Computed values

TiTaNb2C3(11-20) slab (R3m), 4.7 Å thick film by r2SCAN+SOC → density of states within about 0.2 eV of the Fermi level 0.597 states/eV per atom
HfNbAg, (100)-oriented film, roughly 8 Å in thickness, outermost Ag sites occupied by Au by MGGAC → density of states within about 0.2 eV of the Fermi level 0.756 states/eV per atom
MgAgSn (F-43m) by HSE06 hybrid DFT → density of states within about 0.2 eV of the Fermi level 0.314 states/eV per atom, mean Fermi velocity 11.28 10⁵ m/s
LaCoAs2(100) slab (P4/nmm), 11.7 Å thick film by r2SCAN meta-GGA (remark: doubtful: the cells may be in different spin or electronic states, so their differences needn't come from the stated change) → density of states within about 0.2 eV of the Fermi level 0.382 states/eV per atom, spin polarisation near the Fermi level -16.63 %, largest spin moment on one atom 1.536 μB
Ca4Au5In(110) slab (P4/mmm), 10.1 Å thick film by r2SCAN meta-GGA (remark: doubtful) → density of states within about 0.2 eV of the Fermi level 0.645 states/eV per atom
ordered Ta0.8Nb0.2(001) slab (I4/m), 6.6 Å thick film by r2SCAN+SOC → density of states within about 0.2 eV of the Fermi level 1.280 states/eV per atom
Sr2In2Al(001) slab (C2/m), 10.5 Å thick film by HSE06 hybrid DFT → density of states within about 0.2 eV of the Fermi level 0.401 states/eV per atom
Pt2AuSn6(10-10) slab (P-31m), 17.3 Å thick film by DFT-LDA → density of states within about 0.2 eV of the Fermi level 0.463 states/eV per atom
Mg5In2Sn2(001) slab (C2/m), 6.2 Å thick film by DFT (PBEsol) (remark: doubtful) → density of states within about 0.2 eV of the Fermi level 0.476 states/eV per atom
ZrTi4Co(110) slab (P4/mmm), 8.4 Å thick film by r2SCAN meta-GGA (remark: doubtful) → density of states within about 0.2 eV of the Fermi level 0.920 states/eV per atom, spin polarisation near the Fermi level 5.13 %, largest spin moment on one atom 1.367 μB
MgInVCl6(11-20) slab (P312), 9.5 Å thick film by DFT (PBEsol) → density of states within about 0.2 eV of the Fermi level 0.464 states/eV per atom, spin polarisation near the Fermi level 100 %
In6GaSn2 (C2/m) by DFT (PBEsol) (remark: doubtful) → density of states within about 0.2 eV of the Fermi level 0.412 states/eV per atom
AgPSe(100) slab (Pnma), 18.4 Å thick film by HSE06 hybrid DFT → density of states within about 0.2 eV of the Fermi level 0.054 states/eV per atom
Pt2Au(100) slab (I4/mmm), 4.2 Å thick film by v2-sregTM → density of states within about 0.2 eV of the Fermi level 1.551 states/eV per atom
TlInSe (C2/m) by TM → density of states within about 0.2 eV of the Fermi level 0.201 states/eV per atom
CrP2(100) slab (C2/m), 17.6 Å thick film by HSE03 → density of states within about 0.2 eV of the Fermi level 0.207 states/eV per atom
MoSi3C4 (Cm) by HISS → density of states within about 0.2 eV of the Fermi level 0.100 states/eV per atom
Nb3S4 (P-3m1), 2D slab, 1L by rVV10 → density of states within about 0.2 eV of the Fermi level 0.292 states/eV per atom
VWGe4(101) slab (P4/mmm), 9.1 Å thick film by r2SCAN meta-GGA → density of states within about 0.2 eV of the Fermi level 0.592 states/eV per atom
SnAs (P63/mmc) by HISS → density of states within about 0.2 eV of the Fermi level 0.196 states/eV per atom, mean Fermi velocity 13.05 10⁵ m/s
Zr4Sb2AsP(11-20) slab (P-3m1), 7.7 Å thick film by HSE06 hybrid DFT → density of states within about 0.2 eV of the Fermi level 0.435 states/eV per atom
Ti5Rh4Pt (P4/mmm), (110) surface, 4.1 Å film by r2SCAN meta-GGA → density of states within about 0.2 eV of the Fermi level 0.995 states/eV per atom
LaCu2SnSb, (110)-oriented film, film thickness ca. 9 Å, Miller indices {100} in the underlying tetragonal lattice, Zn substitution at the outermost Cu positions by r2SCAN meta-GGA → density of states within about 0.2 eV of the Fermi level 0.217 states/eV per atom
Sr2NiGe2(010) slab (C2/m), 4.3 Å thick film by HSE06 hybrid DFT → density of states within about 0.2 eV of the Fermi level 0.422 states/eV per atom